Calculated properties

According to DFT (PBEsol), the (100) surface of ScMo5 (C2/m) (19.1 Å film) has a calculated band gap of 0.00 eV. According to HISS, Rh5SiZn4 (P4/mmm) has a density of states within about 0.2 eV of the Fermi level of 0.230 states/eV per atom. According to r2SCAN meta-GGA, BrCl5Rb2Ti (I4mm) has an energy of formation of -2.06 eV/atom. According to HISS, the (001) facet of F6MnTi (Fm-3m) (11.9 Å thick film) has an ionization energy of 9.25 eV.